When PtGeBi (P2/m, No. 10) is calculated with DFT (r2SCAN), the energy of formation is -0.19 eV/atom.
When CaMg2F6 (P-31m) is calculated with DFT (r2SCAN), the energy of formation is -3.95 eV/atom.
We ran DFT (r2SCAN) on WMn31N32 (I4/mmm, No. 139) and found that its energy of formation is -0.57 eV/atom.
Measurements on AgGaS2 (I-42d) find a formation enthalpy of -302.8 kJ/mol (298 K, EMF). We ran DFT (r2SCAN) on AGS (Pna21, No. 33) and found that its energy of formation is -0.63 eV/atom.
When Cu2CdGeTe2Se2 (C2) is calculated with hybrid DFT (HSE06), the energy of formation is -0.38 eV/atom.
We ran DFT (r2SCAN) on ScNd63 (Fm-3m, No. 225) and found that its energy of formation is 0.02 eV/atom.
We ran DFT (r2SCAN) on VTi2O5 (Cmcm, No. 63) and found that its energy of formation is -3.09 eV/atom.
When lithium hexafluoroniobate (R-3, No. 148) is calculated with r2SCAN+rVV10, the energy of formation is -3.40 eV/atom.